Dicarbonyl(cyclopentadienyl)(ethyl)ruthenium adsorbed on a full inhibitor layer of aniline (bound by aniline → C6H6N* + ½ H2; 1.9 per nm²) on clean Ru(0001) (1.57 nm² supercell) was studied in transition-state theory on rev-vdW-DF2//r2SCAN+rVV10 (remark: not checked against measurements; with estimated vibrations), where its Arrhenius desorption activation energy of the intact molecule at 250 °C equals 1.52 eV, its 150 °C rate constant for desorption as the intact molecule, as log10(k/s⁻¹) equals 1.8, its 250 °C rate constant for desorption as the intact molecule, as log10(k/s⁻¹) equals 5.3 and its 350 °C rate constant for desorption as the intact molecule, as log10(k/s⁻¹) equals 7.6.
Within PBEsol + non-self-consistent spin-orbit coupling on rescaled r2SCAN geometries, an unsupported (110) film with a thickness of 0.34 nm, made of AlPt (P2_13) (atomic layers: 6, termination: Al on Al/Pt (both surfaces), as-cut outer layer spacing: 0.65 Å, temperature: 300 K, current direction: [001]) (remark: not checked against measurements) is found to have a ballistic conductance per unit width of 4.45 G₀/nm, a ballistic Landauer conductance per cross-sectional area G/A of 1.00 ×10¹⁵ S/m², a conductance per unit cross section relative to bulk in the ballistic limit of 5.07 and a conductivity relative to bulk at the same constant relaxation time of 6.37.
the formation of the SBr⁺/Br⁻ ion pair in electron collisions with free SBr2 molecules was studied in r2SCAN-D4//ωB97X-D3(BJ) (remark: not checked against measurements), where its thermodynamic energy threshold E_thr at 0 K equals 8.00 eV.
The reaction C5H13O3Si* + H2O → C5H14O3Si + OH* at a full inhibitor layer of trimethoxy(propyl)silane (bound by Si(nPr)(OMe)3 + H* → SiC5H13O2* + CH4O; 1.6 per nm²) on a-Ta2O5 slab with 4.7 surface OH per nm² (1.27 nm² supercell, gas pressure 10 Pa) was studied in transition-state theory on r2SCAN+rVV10 (remark: this method missed its lab check on layers' densities and losses; one patch of a glass that a learned potential made; the loss may only thin the layer; the slab has a lower form), where its log10 of the net rate per site in s⁻¹ at 150 °C, ignoring competing reactions equals -7.2, its log10 of the net rate per site in s⁻¹ at 250 °C, ignoring competing reactions equals -4.7, its log10 of the net rate per site in s⁻¹ at 350 °C, ignoring competing reactions equals -3.7 and its log10 of the net rate per site in s⁻¹ at 450 °C, ignoring competing reactions equals -3.0.
Within B2GP-PLYP-D3(BJ)//ωB97X-D3(BJ), the gas-phase ion-pair formation e⁻ + HfCp(OH)3 → Hf(OH)3⁺ + Cp⁻ + e⁻ (remark: not checked against measurements) is found to have a thermodynamic energy threshold E_thr at 0 K of 8.83 eV.
N on the O site in m-zirconium(IV) oxide (defect charge 0, S = 1/2, O position (3 × Zr, d_avg = 2.09 Å), ~C1 point symmetry) was studied in PBEsol on HSE06 geometries (remark: this charge is never the stable one), where its total spin-up minus spin-down population of the N atoms equals 0.76 electrons, its total spin-up minus spin-down population of the O atoms equals 0.24 electrons and its total spin-up minus spin-down population of the Zr atoms equals 0.00 electrons.
the decomposition of adsorbed Ta(NH3)I5 to adsorbed Ta(NH3)I4 and adsorbed I on the nitrogen-terminated (10-11) face of ε-TaN was studied in rev-vdW-DF2, where its Ta-I bond length in the transition state (breaking bond) equals 3.56 angstrom, its absolute value of the transition-state imaginary frequency, frozen slab equals 32 cm⁻¹, its Bader charge on the adsorbate in the transition state (net) equals -0.82 e and its zero-point energy correction to the forward activation energy equals 0.00 eV.
an O vacancy close to the SiO2/GaN interface for the two polar orientations of GaN (3.6 Å deep in a-SiO2 on Ga-face GaN (0001), interface 1, 2 Si neighbours) was studied in DFT-HSE06 (remark: one site in one model; a nearby site is lower; a lower state of another sort isn't counted; not converged with the cell's size; this method missed its lab check; includes rebonding), where its ΔQ between the relaxed geometries of charge states +2 and 0 equals 20.4 amu^½ Å.
Within r2SCAN ΔSCF, a Ga atom (with a share of the trapped electrons; neighbours O at 1.88, 1.90 and 1.94 Å; nearest metal Ga at 2.51 Å; 1.44 Å from the defect) at an O vacancy (charge 0; the missing O was bonded to 1 In and 3 Ga; nearest metals Ga at 1.4 Å, Ga at 1.5 Å, Ga at 2.4 Å, In at 2.4 Å and Ga at 3.2 Å) in amorphous mixed oxide of indium, gallium and zinc in the atomic proportions 1:3:2 (remark: not checked against measurements; a learned potential made the glass) is found to have a Ga 2p core-level binding energy shift relative to the Ga average in the defect-free film of -0.18 eV.
substitutional defect O_Se in an unsupported 1T-PtSe2 sheet one monolayer thick was studied in DFT-HSE06 (remark: a hybrid suits the metal reservoir poorly; not checked against measurements), where its uncharged-defect formation energy (μ from O2 gas and solid Se) equals 0.80 eV.
A surface Al atom (bonded to 3 N, and to N of the adsorbate; level with the adsorbate-free surface's top heavy atom; one of 2 alike) beside intact adsorbed SiMe2(NMe2)2 on pristine AlN(10-10) (at a coverage of 1.08/nm²) was studied in HSE06 ΔSCF on r2SCAN+rVV10 geometries (remark: its lab check passed, but had no case like this; at best metastable, as a reacted form is lower), where its ΔBE(Al 2p3/2) vs. the substrate peak equals 0.50 eV.
An O atom (bonded to 3 In and 1 Ga; 2.72 Å from the defect) at interstitial H (charge -1; as a hydroxyl; nearest metals Zn at 2.5 Å, Ga at 2.6 Å, Ga at 2.6 Å, Zn at 2.7 Å and In at 3.0 Å) in InGaZnO4 in the amorphous state was studied in DFT-r2SCAN (remark: not checked against measurements; a learned potential made the glass; it may ionize in a larger cell; metals trap two of the electrons, and in HSE06 such forms are almost never as stable as charge +1; includes a lasting rearrangement of the glass; without the cell's charged background, about 0.2 eV higher per unit of positive charge; with the core hole its sign may differ), where its initial-state oxygen 1s core-electron binding energy minus its mean value in the film without defects equals 0.07 eV and its initial-state O 1s core-level shift (CLS) from the same atom's binding energy in the pristine structure equals 0.01 eV.